* clean ruthenium (101̄0) surface, reaction BuSH → SBu* + H* (by S-H scission; BuSH = butanethiol), 0.92 nm² cell, gas at 10 Pa: transition-state theory on optB88-vdW//r2SCAN+rVV10 (remark: r2SCAN+rVV10 missed its lab check on sticking probabilities; an upper limit; its electronic state is in doubt; no saddle was found; r2SCAN+rVV10's magnetism here may be an artefact) log10 of the reaction probability per surface collision at 250 °C 0.0
* hydroxylated m-ZrO₂(1̄11) with 4.5 bridging OH/nm², reaction OH* + aniline → NHPh* + H2O, 1.33 nm² cell, gas at 10 Pa: transition-state theory on optB88-vdW//r2SCAN+rVV10 (remark: r2SCAN+rVV10 missed its lab check on sticking probabilities) log10 of the reaction probability per surface collision at 250 °C -1.2
* pristine (100) surface of TiN, reaction [Cl]* + Ru(EtCp)2 → EtCp* + [Cl]Ru(EtCp) (Ru(EtCp)2 = bis(ethylcyclopentadienyl)ruthenium) at a full inhibitor layer of chlorotrimethylsilane (bound by SiMe3Cl → SiC3H9* + Cl*; 2.2 per nm²), less one molecule per cell,, 1.78 nm² cell, gas at 10 Pa: transition-state theory on optB88-vdW//r2SCAN+rVV10 (remark: not checked against measurements; no saddle was found; the products lie above the transition state; with estimated vibrations) log10 of the reaction probability per surface collision at 250 °C -19.0
* ligand-exchange pathway from Si(OCH₃)₄ + Al(CH₃)₃ to Si(CH₃)(OCH₃)₃ + Al(CH₃O)(CH₃)₂ in the gas phase: transition-state theory with Eckart tunneling on ωB97M-V//ωB97X-D3(BJ) (remark: not checked against measurements) base-10 logarithm of the high-pressure-limit probability of reaction per collision at 100 °C -11.1, base-10 logarithm of the high-pressure-limit probability of reaction per collision at 200 °C -10.2, base-10 logarithm of the high-pressure-limit probability of reaction per collision at 300 °C -9.5, base-10 logarithm of the high-pressure-limit probability of reaction per collision at 400 °C -9.0
* methylated amorphous SiO2 (a model of SiOCH), with 2.8 Si-CH3 and 1.4 OH per nm², reaction O-H* + AlMe2(OiPr) → O-AlMe2* + iPrOH (AlMe2(OiPr) = isopropoxodimethylaluminium), 1.45 nm² cell, gas at 10 Pa: transition-state theory on rev-vdW-DF2//r2SCAN+rVV10 (remark: this method missed its lab check on sticking probabilities; an upper limit; no saddle was found; one patch of a glass that a learned potential made; the slab may have a lower form) log10 of the reaction probability per surface collision at 250 °C 0.0
* the gas-phase ligand exchange Pt(MeCp)(CH3)3 + BH3 → PtH(MeCp)(CH3)2 + BH2CH3: transition-state theory with Eckart tunneling on ωB97M-V//ωB97X-D3(BJ) (remark: not checked against measurements) base-10 logarithm of the high-pressure-limit probability of reaction per collision at 100 °C -14.6, base-10 logarithm of the high-pressure-limit probability of reaction per collision at 200 °C -12.5, base-10 logarithm of the high-pressure-limit probability of reaction per collision at 300 °C -11.2, base-10 logarithm of the high-pressure-limit probability of reaction per collision at 400 °C -10.3
* amorphous WO₃ with an OH density of 4.1 nm⁻², as a model of native W oxide, reaction O-H* + HfCp(OMe)3 → O-Hf(C5H5)(OMe)2* + MeOH (HfCp(OMe)3 = (cyclopentadienyl)trimethoxohafnium), 1.46 nm² cell, gas at 10 Pa: transition-state theory on rev-vdW-DF2//r2SCAN+rVV10 (remark: this method missed its lab check on sticking probabilities; an upper limit; no saddle was found; one patch of a glass that a learned potential made) log10 of the reaction probability per surface collision at 250 °C 0.0
* gas-phase reaction Mo(CO)5 + cyclo[NHSiH2NHSiH2] → MoH(cyclo[NSiH2NHSiH2])(CO)5, second reactant: a molecular model of a silazane ring of two Si; surface modeled: silicon nitride: transition-state theory with Eckart tunneling on ωB97M-V//ωB97X-D3(BJ) (remark: not checked against measurements; a structure keeps a stray imaginary mode) base-10 logarithm of the high-pressure-limit probability of reaction per collision at 100 °C -16.1, base-10 logarithm of the high-pressure-limit probability of reaction per collision at 200 °C -13.8, base-10 logarithm of the high-pressure-limit probability of reaction per collision at 300 °C -12.3, base-10 logarithm of the high-pressure-limit probability of reaction per collision at 400 °C -11.3
* the gas-phase silylation BCl3 + SiHCl3 → BCl2SiCl3 + HCl: transition-state theory with Eckart tunneling on ωB97M-V//ωB97X-D3(BJ) (remark: not checked against measurements) base-10 logarithm of the high-pressure-limit probability of reaction per collision at 100 °C -32.2, base-10 logarithm of the high-pressure-limit probability of reaction per collision at 200 °C -26.5, base-10 logarithm of the high-pressure-limit probability of reaction per collision at 300 °C -22.7, base-10 logarithm of the high-pressure-limit probability of reaction per collision at 400 °C -20.1
* bare Mo(110), reaction Mo(PhEt)2 → C16H19Mo* + H* (by C-H scission; Mo(PhEt)2 = bis(ethylbenzene)molybdenum) at a full inhibitor layer of (dimethylamino)trimethylsilane (bound by SiMe3(NMe2) → SiC5H14N* + ½ H2; 2.0 per nm²), less one molecule per cell,, 1.54 nm² cell, gas at 10 Pa: transition-state theory on r2SCAN+rVV10 (remark: not checked against measurements; a structure isn't fully relaxed; with estimated vibrations) log10 of the reaction probability per surface collision at 250 °C 0.0
* the gas-phase ligand exchange Ir(EtCp)(chd) + AlH3 → IrH(chd) + AlH2(EtCp), chd: 1,3-cyclohexadiene: transition-state theory with Eckart tunneling on ωB97M-V//ωB97X-D3(BJ) (remark: not checked against measurements; in ωB97M-V at 300 °C it's limited by the products' separation, so only an upper bound) base-10 logarithm of the high-pressure-limit probability of reaction per collision at 100 °C -20.5, base-10 logarithm of the high-pressure-limit probability of reaction per collision at 200 °C -15.6, base-10 logarithm of the high-pressure-limit probability of reaction per collision at 300 °C -12.4, base-10 logarithm of the high-pressure-limit probability of reaction per collision at 400 °C -10.1
* the gas-phase silylation SiH2Cl2 + SiHCl3 → SiHCl2SiCl3 + H2: transition-state theory with Eckart tunneling on ωB97M-V//ωB97X-D3(BJ) (remark: not checked against measurements) base-10 logarithm of the high-pressure-limit probability of reaction per collision at 100 °C -43.6, base-10 logarithm of the high-pressure-limit probability of reaction per collision at 200 °C -35.5, base-10 logarithm of the high-pressure-limit probability of reaction per collision at 300 °C -30.2, base-10 logarithm of the high-pressure-limit probability of reaction per collision at 400 °C -26.4